When ordered Ni5Si0.5Ge0.5 (P-1, triclinic) is calculated with GGA-PBEsol, the Ge–neighbour distance averaged over the 12 closest atoms is 2.475 Å.

When Co10SiGe (Imm2) is calculated with r²SCAN, the Ge–neighbour distance averaged over the 12 closest atoms is 2.502 Å.